{"formula": "amorphous indium zinc oxide with an atomic In:Zn ratio of 1:1", "case": "36 In atoms, defect-free, melt-quenched sample 6", "xc": "r2SCAN", "remark": "not checked against measurements; a learned potential made the glass", "mean In 1s core-level binding-energy shift in the initial-state approximation for the 15 sites bonded to 5 O, with respect to the mean of all In sites [eV]": 0.13, "mean In 1s core-level binding-energy shift in the initial-state approximation for the 19 sites bonded to 6 O, with respect to the mean of all In sites [eV]": -0.15}
{"formula": "monoclinic HfO2", "sg": "P21/c", "case": "Ca on Hf's site next to W on Hf's site, charge -2, spin 1, about C1 symmetry, nucleus: Hf with 7 O at 2.05 to 2.23 Å, 3.41 Å from the atom with the most spin", "xc": "HSE06", "remark": "hardly checked against measurements for such a metal; the isotropic part lacks core polarization", "isotropic component of the ¹⁷⁷Hf hyperfine tensor [MHz]": 4.79, "dipolar ¹⁷⁷Hf hyperfine coupling constant T (A∥ = a_iso + 2T) [MHz]": 0.16}
{"formula": "amorphous gallium zinc oxide with an atomic Ga:Zn ratio of 1:1", "case": "Zn atom (neighbours O at 1.93, 2.02 and 2.02 Å; nearest metal Zn at 2.65 Å; 1.85 Å from the defect) at an O vacancy holding one H (charge 0; as H on metal; the missing O was bonded to 1 Ga and 3 Zn; nearest metals Zn at 1.8 Å, Ga at 1.9 Å, Zn at 1.9 Å, Zn at 2.0 Å and Zn at 3.7 Å)", "xc": "r2SCAN", "remark": "not checked against measurements; a learned potential made the glass; it may ionize in a larger cell; the isotropic part lacks core polarization; this form is never the stable one in HSE06", "A_iso(⁶⁷Zn) [MHz]": 366, "principal ⁶⁷Zn HFCC (smallest in magnitude) [MHz]": 355, "intermediate-magnitude ⁶⁷Zn A-tensor principal component [MHz]": 355, "principal value of A(⁶⁷Zn) with the largest magnitude [MHz]": 389}
{"formula": "4H-SiC(0001) surface with one OH bonded to each topmost Si atom", "case": "W atom (in F5W; bonded to 5 F, and to O of the surface) of the adsorbed product of the step O-H* + WF6 → O-WF5* + HF, coverage = 1.02/nm2", "xc": "r2SCAN ΔSCF on r2SCAN+rVV10 geometries", "remark": "not checked against measurements; an idealized termination; the product may have lower forms; less sure for a transition metal in a compound", "ΔBE_initial(W 4f7/2) vs. W bonded to 6 F in WF6(g) [eV]": -1.28}
{"formula": "β-Si3N4(0001) with 6.0 NH2 and 6.0 NH per nm²", "case": "etch step (*N)GeF3 + HF(g) → *NH + GeF4(g) (HF breaking the last Ge-N back bond; once the site has reacted with 2 HF; Ge in place of the reacting Si atom; the site also has a dative bond to *NH; the site also has a dative bond to *NH2), 1.50 nm² cell", "xc": "r2SCAN+rVV10", "remark": "not checked against measurements; the reference surface relaxed to a lower form", "ΔE_ads prior to reaction (< 0 when bound) [eV]": -0.75}
{"formula": "GaAs (F-43m) with F on 3.12% of the As sites (6.9×10²⁰ cm⁻³)", "case": "periodically repeated neutral impurities of C2v symmetry, r2SCAN lattice of the pure host, spin-orbit coupling not included", "xc": "TASK on r2SCAN geometries", "remark": "not checked against measurements; other states lie between the host-like edges", "theoretical change in Eg with doping (host-like valence edge to host-like conduction edge) [eV]": 0.162}
{"formula": "Ru", "sg": "P6_3/mmc", "case": "N_i–P_Ru defect pair, supercell of 96 sites, d_pair = 1.67 Å, no host neighbors in common, CN(N–Ru) = 3", "xc": "r2SCAN", "displacement of P from the ideal lattice site [Å]": 0.55}
{"formula": "Ge(100)-(2×1), with one F on each dimer atom", "case": "etch step (*Ge)2(*GeF)GeF + Cl2(g) → (*Ge)2GeClF + *GeClF (Cl2 breaking the Ge-Ge dimer bond), 1.28 nm² cell", "xc": "r2SCAN+rVV10", "minimum of the two new Ge-Cl bond lengths in the product [Å]": 2.12, "equilibrium length of the longer new Ge-Cl bond in the product [Å]": 2.12}
{"formula": "amorphous indium gallium oxide with an atomic In:Ga ratio of 2:1", "case": "O atom (bonded to 4 In at 2.13 to 2.23 Å), defect-free, melt-quenched sample 7", "xc": "r2SCAN with semicore states", "remark": "such values missed their lab check; a learned potential made the glass", "¹⁷O quadrupole coupling constant (C_Q) [MHz]": -2.46}
{"formula": "a single Ag adatom on Al(110)", "xc": "transition-state theory on RPBE with r2SCAN+rVV10's prefactor", "remark": "the same calculation in r2SCAN+rVV10 missed its lab check on barriers", "Γ_hop per path in the easiest direction at 25 °C [s⁻¹]": 300000, "Γ_hop per path in the easiest direction at 100 °C [s⁻¹]": 7.3e+06, "Γ_hop per path in the easiest direction at 250 °C [s⁻¹]": 2.8e+08, "Γ_hop per path in the easiest direction at 400 °C [s⁻¹]": 2.1e+09}
{"formula": "ordered Hf0.5Zr0.5O2", "sg": "Pc", "case": "hafnium-site gallium next to hafnium-site tungsten (GaHf–WHf), polar orthorhombic phase, Hf and Zr in alternate (001) planes, charge 0, spin 1/2, about C1 symmetry, nucleus: Ga with 6 O at 1.93 to 2.25 Å, part of the defect, 3.71 Å from the atom with the most spin", "xc": "PBEsol on HSE06 geometries", "CQ(⁶⁹Ga) [MHz]": 9.17, "atomic spin population (Voronoi partitioning) [electrons]": 0.000}
{"formula": "interstitial H in amorphous In-Zn oxide (In:Zn = 1:2)", "case": "Fermi level at the conduction band minimum, against ½H2", "xc": "HSE06", "remark": "a learned potential made the glass; the activation energy is too high, to judge by measurements", "SD over samples of E_f,min + Em,LR, q = +1 [eV]": 0.11}
{"formula": "Mn_i in CDO (SiCOH), CH3/Si = 2/3", "case": "defect charge +2, EF at mid-gap, mean over cells (lowest-energy site in each)", "xc": "HSE06 on r2SCAN geometries", "remark": "not checked against measurements; the glass is a bond-switching model", "E_sol vs. isolated Mn atom [eV]": -0.76}
{"formula": "α-cristobalite SiO2(101) with 4.9 single silanols per nm²", "case": "band of the O-H stretch of hydrogen-bonded OH bonded to Si (the higher in wavenumber of 2 such; one mode per cell) at the reacting site after the step Hf-O-H* + GaMe3 → Hf-O-GaMe2* + CH4 (earlier: HfCl4 binds at O-H and loses Cl as HCl, then H2O replaces the grafted group's Cl with OH, releasing HCl (three times)), 1.6 nm² cell", "xc": "PBEsol", "remark": "not checked against measurements; the product may have lower forms", "IR intensity per cell with the field normal to the surface [km/mol]": 240}
{"formula": "Ga2O3 in the amorphous state", "case": "Ga atom (bonded to 4 O at 1.83 to 1.91 Å) (the lower in coupling of 2 such), defect-free, melt-quenched sample 6", "xc": "r2SCAN with semicore states", "remark": "such values missed their lab check; a learned potential made the glass", "⁷¹Ga C_Q [MHz]": 26.2}
{"formula": "gaseous ZrCl3(OMe)", "case": "name: trichloro(methoxo)zirconium", "xc": "binary-encounter-Bethe (BEB) theory on G0W0 levels//ωB97X-D3(BJ)", "remark": "not checked against measurements", "total electron-impact ionization cross section at 12 eV [Å²]": 0.0984, "total electron-impact ionization cross section at 15 eV [Å²]": 2.48, "total electron-impact ionization cross section at 20 eV [Å²]": 6.94, "total electron-impact ionization cross section at 30 eV [Å²]": 13.0, "total electron-impact ionization cross section at 50 eV [Å²]": 17.8, "total electron-impact ionization cross section at 70 eV [Å²]": 18.8}
{"formula": "amorphous InGaZnO4 containing an H_i defect", "case": "8-site average, hydroxyl O surrounded by 1 In and 1 Ga", "xc": "HSE06", "remark": "a learned potential made the glass; not checked against measurements", "lowest single-hop oxygen-to-oxygen proton migration barrier, charge +1 [eV]": 0.61}
{"formula": "amorphous In-Ga-Zn-O (In:Ga:Zn = 3:2:1)", "case": "Ga atom (bonded to 4 O; 3.51 Å from the defect) at interstitial H (charge +1; as a hydroxyl; nearest metals Zn at 2.4 Å, In at 2.6 Å, Zn at 2.8 Å, Ga at 3.2 Å and Ga at 3.4 Å)", "xc": "r2SCAN", "remark": "not checked against measurements; a learned potential made the glass; without the cell's charged background, about 0.2 eV higher per unit of positive charge; with the core hole its sign may differ", "Ga 1s BE shift (initial state only) vs. mean Ga BE of the defect-free film [eV]": 0.43, "initial-state chemical shift of the Ga 1s XPS binding energy from the same atom's defect-free value [eV]": 0.01}
{"formula": "orthorhombic (Pca2_1) Hf0.5Zr0.5O2(111) ferroelectric capacitor with Ru(0001) electrodes at zero bias", "case": "6 cation layers thick, ordered cation sublattice, hcp Ru matched to the film's in-plane cell, single-domain model with abrupt interfaces, polarization taken relative to cubic fluorite, Mo-substituted first electrode plane at the top interface, polarization pointing away from that interface", "xc": "LDA on r2SCAN+rVV10 geometries", "remark": "the same calculation in HSE06 missed its lab check", "electron Schottky barrier height with polarization pointing away from the interface [eV]": 0.93, "electron Schottky barrier height with polarization pointing toward the interface [eV]": 1.71, "φBp at the interface where P points from the electrode into the film [eV]": 3.05, "p-type Schottky barrier with polarisation pointing towards the interface [eV]": 2.27}
{"formula": "zinc blende GaAs", "sg": "F-43m", "case": "gallium-site zinc next to an arsenic-site vacancy (ZnGa–VAs), charge -1, spin 1/2, about Cs symmetry, nucleus: Ga with 3 As at 2.51 to 2.64 Å and 1 Ga at 2.88 Å, 3.55 Å from the atom with the most spin, mean of 2 alike", "xc": "PBEsol on HSE06 geometries", "remark": "this charge is never the stable one", "atomic spin population (Voronoi partitioning) [electrons]": 0.045}
{"formula": "O occupying an interstitial site under the Si-terminated (011) surface of MnP-structure RhSi", "case": "axis convention b < a < c, 5.1 O atoms per nm² (4 per cell), most weakly bound atom in the most stable subsurface site at 2.15–4.3 Å, other atoms of the layer left on the surface", "xc": "r2SCAN+rVV10 on rescaled rev-vdW-DF2 geometries", "remark": "the same calculation in rev-vdW-DF2 missed its lab check on pure metals; a host atom moved far off its site; reference state: metastable, as a structure with a displaced host atom lies lower", "ΔE relative to on-surface O [eV]": 2.08}
{"formula": "amorphous In-Ga-Zn-O (In:Ga:Zn = 10:1:1)", "case": "In atom (bonded to 5 O; 3.12 Å from the defect) at interstitial H (charge -1; as H on metal; nearest metals Zn at 1.9 Å, Ga at 2.0 Å, In at 2.1 Å, In at 3.1 Å and In at 3.1 Å)", "xc": "LAK on r2SCAN geometries", "remark": "such values missed their lab check, which had only other elements; a learned potential made the glass; usually not the lowest form at this charge", "nuclear quadrupole interaction constant C_Q(¹¹⁵In) [MHz]": 282}
{"formula": "tellurium-doped 2H-WS2 (P63/mmc) at a doping level of 3.7×10²⁰ atoms/cm³ (1% S-site substitution)", "case": "bulk layered material, ordered neutral dopants, lattice constants fixed at pristine r2SCAN+rVV10 values, SOC neglected", "xc": "LAK on r2SCAN+rVV10 geometries", "remark": "not checked against measurements", "ΔEV on doping (host-core aligned) [eV]": 0.003, "unfolded weight at the valence band edge Ev [%]": 100, "projection of the VBM state onto Te [%]": 0.4, "ΔEC on doping (host-core aligned) [eV]": -0.013, "conduction-band-edge spectral weight after doping [%]": 98, "Te contribution to the conduction band minimum [%]": 0.8}
{"formula": "amorphous gallium zinc oxide with an atomic Ga:Zn ratio of 5:1", "case": "Ga atom (bonded to 4 O; 2.47 Å from the defect) at an O vacancy holding two H (charge +2; as one H on metal and a hydroxyl; the missing O was bonded to 3 Ga; nearest metals Ga at 1.8 Å, Ga at 1.8 Å, Ga at 2.5 Å, Ga at 3.3 Å and Ga at 3.4 Å)", "xc": "LAK on r2SCAN geometries", "remark": "such values missed their lab check; a learned potential made the glass", "⁷¹Ga C_Q [MHz]": -20.8}
{"formula": "slab of Pca2_1 Hf0.5Zr0.5O2(111) in contact on both sides with the (111) surface of short-circuited rhodium electrodes", "case": "6 cation planes thick, ordered alloy, fcc Rh strained to fit the film, abrupt single-domain model, polarization counted from cubic fluorite, with 1/2 O removed for each outermost cation at its top interface, polarized away from the top interface", "xc": "HSE06 band edges on the r2SCAN+rVV10 line-up", "remark": "this method missed its lab check", "electron Schottky barrier height with polarization pointing away from the interface [eV]": 2.21, "electron Schottky barrier height with polarization pointing toward the interface [eV]": 2.57, "φBp at the interface where P points from the electrode into the film [eV]": 3.52, "p-type Schottky barrier with polarisation pointing towards the interface [eV]": 3.16}
{"formula": "formation of separated Fe(CO)4⁻ and CO from the weakly bound fragment complex Fe(CO)5⁻ in the gas phase", "xc": "ωB97M-V//ωB97X-D3(BJ)", "remark": "not checked against measurements; the double hybrid and the other functionals disagree", "fragmentation energy at 0 K [eV]": 0.09}
{"formula": "reaction AlH(CH3)2* → AlH(CH3)* + CH3* on Al-terminated RuAl(100) precovered with 3.1 (Cp) per nm²", "case": "surface cell area 1.61 nm²", "xc": "r2SCAN+rVV10//rev-vdW-DF2", "remark": "the same calculation in rev-vdW-DF2 missed its lab check on clean surfaces' barriers; no saddle, and the path may rise further", "energy at the proposed path's maximum minus that of the non-interacting adsorbed products [eV]": 0.67}
{"formula": "reaction Ni(EtCp)2(g) + 28 N2O(g) → Ni(s) + 14 CO2(g) + 9 H2(g) + 28 N2(g)", "xc": "optB88-vdW//rev-vdW-DF2", "remark": "this method missed its lab check, putting depositions too far uphill", "ZPE-uncorrected reaction energy (electronic energies only) [eV]": -65.77, "free energy change of the reaction at 200 °C, 1 bar of each gas [eV]": -83.11, "free energy change of the reaction at 300 °C, 1 bar of each gas [eV]": -86.14, "free energy change of the reaction at 400 °C, 1 bar of each gas [eV]": -89.23}
{"formula": "amorphous In-Ga-Zn-O (In:Ga:Zn = 1:4:1)", "case": "In atom (with a share of the trapped electrons; neighbours O at 2.25, 2.26, 2.28 and 2.28 Å; nearest metal Ga at 2.93 Å; 4.62 Å from the defect) at interstitial H (charge -1; as a hydroxyl; nearest metals Ga at 2.4 Å, In at 2.7 Å, Ga at 3.0 Å, Ga at 3.3 Å and Ga at 3.4 Å)", "xc": "r2SCAN", "remark": "a learned potential made the glass; metals trap two of the electrons, and in HSE06 such forms are almost never as stable as charge +1; includes a lasting rearrangement of the glass", "change in atomic-sphere s occupancy Δns (same atom, with the defect minus without)": 0.15}
{"formula": "In/Au(111) (single adatom, B step, triangular microfacet)", "xc": "transition-state theory on PBEsol with r2SCAN+rVV10's prefactor", "remark": "the same calculation in r2SCAN+rVV10 missed its lab check on barriers", "terrace hopping rate per path at 25 °C [s⁻¹]": 4.5e+10}
{"formula": "gas-phase dissociative electron capture by [LaCl3(thf)] producing [LaCl3]⁻ and neutral tetrahydrofuran", "case": "thf: tetrahydrofuran", "xc": "PBE0-D3(BJ)//ωB97X-D3(BJ)", "remark": "not checked against measurements", "reaction threshold energy from thermochemistry at 0 K [eV]": -0.13}
{"formula": "O vacancy near the HfO2/Ga-terminated GaAs(001) interface", "case": "2.3 Å into the amorphous HfO2 from interface 2, the lower cation-terminated (001) face of GaAs against HfO2, at a site bonded to 3 Hf", "xc": "HSE06", "remark": "one site in one model; one charge is only metastable; the defect moves or rebonds away from this site; not converged with the cell's size; a lower structure may be missing; this method missed its lab check; includes rebonding", "ΔQ = (Σ mi ΔR_i²)^½ between charge states +2 and 0 [amu^½ Å]": 21.7}